Cu3Al (space group Pmmn) by DFT-r2SCAN → mean α_L (100 K) 8.8 ppm/K, mean α_L (200 K) 13.2 ppm/K, mean α_L (300 K) 14.4 ppm/K, mean α_L (400 K) 14.9 ppm/K, mean α_L (500 K) 15.1 ppm/K, mean α_L (700 K) 15.4 ppm/K
rock-salt ScN by DFT-r2SCAN → mean α_L (100 K) 2.5 ppm/K, mean α_L (200 K) 6.2 ppm/K, mean α_L (300 K) 7.9 ppm/K, mean α_L (400 K) 8.8 ppm/K, mean α_L (500 K) 9.2 ppm/K, mean α_L (700 K) 9.6 ppm/K; vs expt.: linear thermal expansion coefficient = 8.4 10⁻⁶/K (face-centred cubic, 293 to 1343 K)